DFT results

At the BEEF-vdW level, Mg₃Hg₂SSe₄ [R3m] shows a calculated band gap of 0.24 eV.

At the HSE level, Cs4KCuO2Te [P4/mmm] shows a calculated band gap of 2.00 eV.

According to HISS, CaHfPt₂Sn [I-4m2] has a calculated band gap of 0.00 eV.

At the HSE12s level, LaRuIrB₂ [I-4m2] shows a calculated band gap of 0.00 eV.